Computed values

PET-OMat-S (machine-learned potential) gives CuAuInAlTe4 (I-4) a G_Hill of 17.37 GPa, a Young's modulus (Voigt–Reuss–Hill average) of 46.17 GPa, a highest Γ-point phonon frequency of the simulation cell of 297.2 cm-1, a mixing energy relative to Cu2InAlTe4 and Au2InAlTe4 in the I-42m structure of -1.002 meV/atom, a Poisson's ratio (Hill) of 0.329 and a longitudinal wave speed cL in a polycrystal of 3.343 km s⁻¹.
SevenNet-0+D3(BJ) (machine-learned potential) predicts that Ga8Se5S3 (P3m1) has a G_Hill of 14.32 GPa, a Young's modulus (Voigt–Reuss–Hill average) of 36.64 GPa, an elastic stiffness coefficient c11 of 74.24 GPa, an elastic stiffness coefficient c12 of 28.70 GPa, an elastic stiffness coefficient c13 of 7.73 GPa and an elastic stiffness coefficient c33 of 36.27 GPa.
MACE-MPA-0 (machine-learned potential) gives Ta6TiC7 (R-3m, no. 166) a G_Hill of 213.7 GPa, a Young's modulus (Voigt–Reuss–Hill average) of 535.0 GPa, an elastic stiffness coefficient c11 of 630.5 GPa, an elastic stiffness coefficient c12 of 207.9 GPa, an elastic stiffness coefficient c13 of 237.3 GPa and an elastic stiffness coefficient c33 of 607.7 GPa.
PET-OMat-S (machine-learned potential) gives Sc6Cu4AlIn (I4/mmm, no. 139) a G_Hill of 36.97 GPa, a Young's modulus (Voigt–Reuss–Hill average) of 96.16 GPa, a highest Γ-point phonon frequency of the simulation cell of 264.5 cm-1, a mixing energy relative to Sc3Cu2Al and Sc3Cu2In in the P4/mmm structure of 7.955 meV/atom, a Poisson's ratio (Hill) of 0.301 and a longitudinal wave speed cL in a polycrystal of 5.105 km s⁻¹.
rigid-ion Morse (force field) gives Sr2CaO3 (P-3m1, no. 164) a G_Hill of 48.00 GPa, a Young's modulus (Voigt–Reuss–Hill average) of 121.9 GPa, an elastic stiffness coefficient c11 of 147.0 GPa, an elastic stiffness coefficient c12 of 50.33 GPa, an elastic stiffness coefficient c13 of 66.01 GPa and an elastic stiffness coefficient c33 of 135.4 GPa.
EAM (force field) gives ZrTa2 (P6_3/mmc, no. 194) a G_Hill of 44.49 GPa, a Young's modulus (Voigt–Reuss–Hill average) of 120.9 GPa, an elastic stiffness coefficient c11 of 210.0 GPa, an elastic stiffness coefficient c12 of 111.1 GPa, an elastic stiffness coefficient c13 of 107.9 GPa and an elastic stiffness coefficient c33 of 206.1 GPa.
PET-OMat-S (machine-learned potential) predicts that Zr3TiMo4Ge4 (Pm, no. 6) has a G_Hill of 93.11 GPa, a Young's modulus (Voigt–Reuss–Hill average) of 234.7 GPa, a highest Γ-point phonon frequency of the simulation cell of 297.9 cm-1, a mixing energy relative to ZrMoGe and TiMoGe in the Pnma structure of 7.601 meV/atom, a Poisson's ratio (Hill) of 0.260 and a longitudinal wave speed cL in a polycrystal of 5.994 km s⁻¹.
MACE-MPA-0+D3(BJ) (machine-learned potential) gives Li4Sn2SO5 (Cm, no. 8) a G_Hill of 24.72 GPa, a Young's modulus (Voigt–Reuss–Hill average) of 64.37 GPa, a highest Γ-point phonon frequency of the simulation cell of 635.8 cm-1, a mixing energy relative to Li2SnO3 and Li2SnS3 in the Cmc21 structure of 43.90 meV/atom, a Poisson's ratio (Hill) of 0.302 and a longitudinal wave speed cL in a polycrystal of 4.698 km s⁻¹.
SevenNet-0 (machine-learned potential) gives K4ThO4 (C2/m, no. 12) a G_Hill of 16.81 GPa, a Young's modulus (Voigt–Reuss–Hill average) of 42.20 GPa, a Poisson's ratio (Hill) of 0.255, a longitudinal wave speed cL in a polycrystal of 3.663 km s⁻¹, a transverse elastic wave velocity in the polycrystal of 2.100 km s⁻¹ and a Debye temperature from elastic constants of 248.3 K.
PET-OMat-S+D3(BJ) (machine-learned potential) predicts that Ca2AlGeP (P21/m) has a G_Hill of 28.13 GPa, a Young's modulus (Voigt–Reuss–Hill average) of 71.74 GPa and a Poisson's ratio (Hill) of 0.275.
HSE06 gives Sr4PSbICl (P2/m, no. 10) a G_Hill of 13.87 GPa, a Young's modulus (Voigt–Reuss–Hill average) of 35.37 GPa, a Poisson's ratio (Hill) of 0.275, a longitudinal wave speed cL in a polycrystal of 3.408 km s⁻¹, a transverse elastic wave velocity in the polycrystal of 1.899 km s⁻¹ and a Debye temperature from elastic constants of 190.8 K.
PET-MAD-S 1.6 (machine-learned potential) predicts that Ga3BP4 (Amm2, no. 38) has a G_Hill of 48.95 GPa, a Young's modulus (Voigt–Reuss–Hill average) of 124.1 GPa, a highest Γ-point phonon frequency of the simulation cell of 618.5 cm-1, a mixing energy relative to GaP and BP in the P42/mnm structure of 149.6 meV/atom, a Poisson's ratio (Hill) of 0.268 and a Vickers hardness (empirical model) of 7.392 GPa.
PET-OMat-S (machine-learned potential) predicts that BaMgZn2 (R-3m, no. 166) has a G_Hill of 9.87 GPa, a Young's modulus (Voigt–Reuss–Hill average) of 26.50 GPa, an elastic stiffness coefficient c11 of 55.45 GPa, an elastic stiffness coefficient c12 of 23.94 GPa, an elastic stiffness coefficient c13 of 17.76 GPa and an elastic stiffness coefficient c33 of 33.49 GPa.
PBEsol gives Rb3RhH6 (Fm-3m, no. 225) a G_Hill of 15.39 GPa, a Young's modulus (Voigt–Reuss–Hill average) of 38.43 GPa, an elastic stiffness coefficient c11 of 52.50 GPa, an elastic stiffness coefficient c12 of 11.91 GPa and an elastic stiffness coefficient c44 of 12.78 GPa.
AM05 gives Sr4AgAu3Bi4 (P-43m) a G_Hill of 22.69 GPa, a Young's modulus (Voigt–Reuss–Hill average) of 59.15 GPa, a highest Γ-point phonon frequency of the simulation cell of 141.3 cm-1, a mixing energy relative to SrAuBi and SrAgBi in the F-43m structure of 1.609 meV/atom, a Poisson's ratio (Hill) of 0.303 and a longitudinal wave speed cL in a polycrystal of 3.034 km s⁻¹.
Stillinger-Weber (force field) predicts that CdZn4Se2Te3 (Cm) has a G_Hill of 26.27 GPa, a Young's modulus (Voigt–Reuss–Hill average) of 68.81 GPa, a Poisson's ratio (Hill) of 0.310, a longitudinal wave speed cL in a polycrystal of 4.121 km s⁻¹, a transverse elastic wave velocity in the polycrystal of 2.163 km s⁻¹ and a Debye temperature from elastic constants of 239.9 K.
PET-OMAD-S (machine-learned potential) gives In4B4P2SbAs5 (I-42m) a G_Hill of 39.71 GPa, a Young's modulus (Voigt–Reuss–Hill average) of 102.4 GPa, a highest Γ-point phonon frequency of the simulation cell of 581.9 cm-1, a mixing energy relative to In2B2PSb3 and In2B2PAs3 in the P-4m2 structure of -3.979 meV/atom, a Poisson's ratio (Hill) of 0.289 and a Vickers hardness (empirical model) of 5.997 GPa.
Stillinger-Weber (force field) gives Zn5Cd3S2Se4Te2 (Cm) a G_Hill of 32.43 GPa, a Young's modulus (Voigt–Reuss–Hill average) of 83.94 GPa, a highest Γ-point phonon frequency of the simulation cell of 406.4 cm-1, a mixing energy relative to Cd4SSe2Te and Zn4SSe2Te in the Amm2 structure of 16.82 meV/atom, a Poisson's ratio (Hill) of 0.294 and a longitudinal wave speed cL in a polycrystal of 4.561 km s⁻¹.
MACE-MPA-0+D3(BJ) (machine-learned potential) predicts that Al2TaNbO8 (P2) has a G_Hill of 88.95 GPa, a Young's modulus (Voigt–Reuss–Hill average) of 231.8 GPa, a highest Γ-point phonon frequency of the simulation cell of 812.1 cm-1, a Poisson's ratio (Hill) of 0.303, a longitudinal wave speed cL in a polycrystal of 7.141 km s⁻¹ and a transverse elastic wave velocity in the polycrystal of 3.796 km s⁻¹.
PET-OMAD-S (machine-learned potential) predicts that Y6As5Bi (C2/m, no. 12) has a G_Hill of 44.00 GPa, a Young's modulus (Voigt–Reuss–Hill average) of 110.0 GPa, a Poisson's ratio (Hill) of 0.250, a longitudinal wave speed cL in a polycrystal of 4.600 km s⁻¹, a transverse elastic wave velocity in the polycrystal of 2.656 km s⁻¹ and a Debye temperature from elastic constants of 301.1 K.
PET-OMat-S (machine-learned potential) predicts that In3GaAl2N3AsP2 (P1, no. 1) has a G_Hill of 36.45 GPa, a Young's modulus (Voigt–Reuss–Hill average) of 95.65 GPa, a highest Γ-point phonon frequency of the simulation cell of 490.8 cm-1, a mixing energy relative to Ga4Al2N3AsP2 and In4Al2N3AsP2 in the R3 structure of -18.43 meV/atom, a Poisson's ratio (Hill) of 0.312 and a Vickers hardness (empirical model) of 5.504 GPa.
PET-OMat-S (machine-learned potential) gives Mn4Rh4Co3IrSi4 (P-43m) a G_Hill of 74.62 GPa, a Young's modulus (Voigt–Reuss–Hill average) of 199.7 GPa, a highest Γ-point phonon frequency of the simulation cell of 364.0 cm-1, a mixing energy relative to MnRhCoSi and MnRhIrSi in the F-43m structure of -4.135 meV/atom, a Poisson's ratio (Hill) of 0.338 and a longitudinal wave speed cL in a polycrystal of 5.783 km s⁻¹.
PET-OMat-S (machine-learned potential) predicts that Fe4Co8SiGe3 (Pm-3m, no. 221) has a G_Hill of 64.89 GPa, a Young's modulus (Voigt–Reuss–Hill average) of 173.1 GPa, a highest Γ-point phonon frequency of the simulation cell of 314.1 cm-1, a mixing energy relative to FeCo2Ge and FeCo2Si in the Fm-3m structure of 0.288 meV/atom, a Poisson's ratio (Hill) of 0.334 and a longitudinal wave speed cL in a polycrystal of 5.562 km s⁻¹.
MACE-MPA-0 (machine-learned potential) predicts that PtAuAg2 (Pmm2, no. 25) has a G_Hill of 36.17 GPa, a Young's modulus (Voigt–Reuss–Hill average) of 98.95 GPa, a Poisson's ratio (Hill) of 0.368, a longitudinal wave speed cL in a polycrystal of 3.438 km s⁻¹, a transverse elastic wave velocity in the polycrystal of 1.571 km s⁻¹ and a Debye temperature from elastic constants of 204.2 K.
MACE-MPA-0 (machine-learned potential) gives Zr4InGe (P4/mcc, no. 124) a G_Hill of 44.28 GPa, a Young's modulus (Voigt–Reuss–Hill average) of 114.6 GPa, an elastic stiffness coefficient c11 of 133.6 GPa, an elastic stiffness coefficient c12 of 86.70 GPa, an elastic stiffness coefficient c13 of 60.74 GPa and an elastic stiffness coefficient c33 of 150.5 GPa.
MEAM (force field) predicts that Co3Pt (I4/mmm, no. 139) has a G_Hill of 79.08 GPa, a Young's modulus (Voigt–Reuss–Hill average) of 211.0 GPa, an elastic stiffness coefficient c11 of 292.1 GPa, an elastic stiffness coefficient c12 of 179.5 GPa, an elastic stiffness coefficient c13 of 172.4 GPa and an elastic stiffness coefficient c33 of 278.2 GPa.
SevenNet-0+D3(BJ) (machine-learned potential) gives Ba4AgAuO4F2 (C2/m, no. 12) a G_Hill of 8.72 GPa, a Young's modulus (Voigt–Reuss–Hill average) of 24.62 GPa, a highest Γ-point phonon frequency of the simulation cell of 570.6 cm-1, a mixing energy relative to Ba2AuO2F and Ba2AgO2F in the R-3m structure of -3.202 meV/atom, a Poisson's ratio (Hill) of 0.412 and a longitudinal wave speed cL in a polycrystal of 3.196 km s⁻¹.
PET-OMAD-S (machine-learned potential) gives ScTa6Nb2 (Immm, no. 71) a G_Hill of 19.15 GPa, a Young's modulus (Voigt–Reuss–Hill average) of 54.98 GPa, a highest Γ-point phonon frequency of the simulation cell of 211.8 cm-1, a mixing energy relative to ScNb8 and ScTa8 in the I4/mmm structure of 5.440 meV/atom, a Poisson's ratio (Hill) of 0.435 and a longitudinal wave speed cL in a polycrystal of 3.525 km s⁻¹.
MACE-MPA-0 (machine-learned potential) gives K2TlBr3 (Immm, no. 71) a G_Hill of 5.90 GPa, a Young's modulus (Voigt–Reuss–Hill average) of 15.61 GPa, a Poisson's ratio (Hill) of 0.322, a longitudinal wave speed cL in a polycrystal of 2.437 km s⁻¹, a transverse elastic wave velocity in the polycrystal of 1.248 km s⁻¹ and a Debye temperature from elastic constants of 123.6 K.
PET-OMAD-S+D3(BJ) (machine-learned potential) predicts that Sc2BiSbTe6 (Cm, no. 8) has a G_Hill of 25.21 GPa, a Young's modulus (Voigt–Reuss–Hill average) of 63.47 GPa and a Poisson's ratio (Hill) of 0.259.
PET-OMat-S (machine-learned potential) predicts that IrNi3 (P4/mmm, no. 123) has a G_Hill of 100.9 GPa, a Young's modulus (Voigt–Reuss–Hill average) of 262.7 GPa, an elastic stiffness coefficient c11 of 367.1 GPa, an elastic stiffness coefficient c12 of 147.3 GPa, an elastic stiffness coefficient c13 of 182.9 GPa and an elastic stiffness coefficient c33 of 250.0 GPa.
PET-OMat-S (machine-learned potential) gives Cu4MnSe4 (I-42m, no. 121) a G_Hill of 21.69 GPa, a Young's modulus (Voigt–Reuss–Hill average) of 58.24 GPa, an elastic stiffness coefficient c11 of 81.25 GPa, an elastic stiffness coefficient c12 of 48.56 GPa, an elastic stiffness coefficient c13 of 52.28 GPa and an elastic stiffness coefficient c33 of 87.68 GPa.